Computed values

δ-yttrium dihydride by r2SCAN => net moment 0.0 μB/atom
monoclinic neodymium pyrogermanate (space group C2/m) by r2SCAN => volume 15 Å³/atom